First-principles data

Within r2SCAN, Mg3Ir3Zn2B (space group P-62m, no. 189) is found to have a worst-axis ρ_0λ of 30.4 ×10⁻¹⁶ Ω m².